Computed values

With r2SCAN+rVV10, we obtain for Rb2SSb2Sc2 (space group #139) a small-sphere absorption in water over the 400–700 nm range of 14 μm²/μm³ and a small-sphere absorption in water over the 700–1350 nm range of 4.0 μm²/μm³.
With r2SCAN meta-GGA, we obtain for the Mg-In-Sn compound Mg6InSn2 (space group #71) a small-sphere absorption in water over the 400–700 nm range of 6.7 μm²/μm³ and a small-sphere absorption in water over the 700–1350 nm range of 2.8 μm²/μm³.
Calculations on the In-Ga compound In2Ga5 (space group #12) with r2SCAN meta-GGA yield a small-sphere absorption in water over the 400–700 nm range of 5.1 μm²/μm³ and a small-sphere absorption in water over the 700–1350 nm range of 1.6 μm²/μm³.
Calculations on the Co-Ni-Cu compound CoNi2Cu (space group #47) with r2SCAN meta-GGA yield a small-sphere absorption in water over the 400–700 nm range of 15 μm²/μm³ and a small-sphere absorption in water over the 700–1350 nm range of 3.2 μm²/μm³.
Calculations on the La-Ir-In compound La2Ir2In (space group #127) with r2SCAN meta-GGA yield a small-sphere absorption in water over the 400–700 nm range of 14 μm²/μm³ and a small-sphere absorption in water over the 700–1350 nm range of 3.8 μm²/μm³.
With r2SCAN meta-GGA, we obtain for the strontium calcium nickel boride Sr2CaNi7B2 (space group #166) a small-sphere absorption in water over the 400–700 nm range of 22 μm²/μm³ and a small-sphere absorption in water over the 700–1350 nm range of 5.4 μm²/μm³.
Calculations on VMnGa (space group P63/mmc) with r2SCAN meta-GGA yield a small-sphere absorption in water over the 400–700 nm range of 13 μm²/μm³ and a small-sphere absorption in water over the 700–1350 nm range of 4.7 μm²/μm³.
Calculations on Ni2RhPd (space group Pmmm) with r2SCAN meta-GGA yield a small-sphere absorption in water over the 400–700 nm range of 12 μm²/μm³ and a small-sphere absorption in water over the 700–1350 nm range of 2.7 μm²/μm³.
Calculations on gadolinium monosilicide (GdSi) (space group #62) with r2SCAN meta-GGA yield a small-sphere absorption in water over the 400–700 nm range of 13 μm²/μm³ and a small-sphere absorption in water over the 700–1350 nm range of 5.8 μm²/μm³.
With r2SCAN meta-GGA, we obtain for the Pd-Au-Sn compound Pd2Au6Sn (space group #136) a small-sphere absorption in water over the 400–700 nm range of 24 μm²/μm³ and a small-sphere absorption in water over the 700–1350 nm range of 3.6 μm²/μm³.
Calculations on MnPd7P2 (space group I4/mmm) with r2SCAN meta-GGA yield a small-sphere absorption in water over the 400–700 nm range of 17 μm²/μm³ and a small-sphere absorption in water over the 700–1350 nm range of 5.7 μm²/μm³.
Calculations on the Sc-Pd-Pt-In compound Sc3PdPt2In3 (space group #189) with r2SCAN meta-GGA yield a small-sphere absorption in water over the 400–700 nm range of 16 μm²/μm³ and a small-sphere absorption in water over the 700–1350 nm range of 4.8 μm²/μm³.